{"compound": "methylated amorphous SiO2 as a model for SiOCH, with 2.8 Si–CH3 nm⁻² and 1.4 OH nm⁻²", "system": "reaction acetone → C3H6O(CH3)* (in which the surface's Si-C bond parts, with what it took from the surface in brackets), 1.45 nm² surface unit cell", "method": "ωB97M-V//r²SCAN+rVV10", "remark": "r2SCAN+rVV10 missed its lab check on barriers; one patch of a glass that a learned potential made; the slab may have a lower form", "activation barrier relative to the adsorbed state [eV]": 3.19, "saddle-point energy relative to the isolated reactants [eV]": 2.35}
{"compound": "Si(100)-(2×1), with one H on each dimer atom", "system": "etch step H2O2(g) → H2O (near the surface, with no covalent bond to it) + O (on the site's own Ge and its neighbour Si), with the surface's Ge-Si (the named bond) parted (the first reaction of H2O2 near the Ge-Si dimer bond of (*Si)2(*SiH)GeH; Ge in place of the reacting Si atom), 1.18 nm² cell", "method": "RPBE//r²SCAN+rVV10", "remark": "r2SCAN+rVV10 missed its lab check on barriers; another bond may react more easily", "E_a from the adsorbed state [eV]": 0.72, "ΔE_TS (relative to the separated reactants) [eV]": 0.81, "transition-state energy relative to the final state, E_TS − E_FS [eV]": 4.70, "effective activation energy E_a,eff (largest uphill climb from any state to a later one) [eV]": 0.81}
{"compound": "amorphous Si3N4 with 4.3 NH2 and 4.3 NH per nm²", "system": "reaction N-H* + SiH2(NEt2)2 → N-SiH2(NEt2)* + HNEt2 (SiH2(NEt2)2 = bis(diethylamino)silane), 2.33 nm² cell", "method": "ωB97M-V//r²SCAN+rVV10", "remark": "r2SCAN+rVV10 missed its lab check on barriers; its edge-sharing tetrahedra may be unusually reactive; one patch of a glass that a learned potential made; the slab has a lower form", "activation barrier relative to the adsorbed state [eV]": 1.55, "saddle-point energy relative to the isolated reactants [eV]": 0.53}
{"compound": "bare amorphous HfO2", "system": "ligand transfer O* + NbF5 → O-NbF4* + F*, which hands F to a top Hf atom (originally bonded to 5 O), 1.19 nm² cell", "method": "RPBE//r²SCAN+rVV10", "remark": "not checked against measurements; a higher saddle may lie on the way; a ligand has nearly transferred in the adsorbed state; one patch of a glass that a learned potential made", "E_a from the adsorbed state [eV]": 0.61}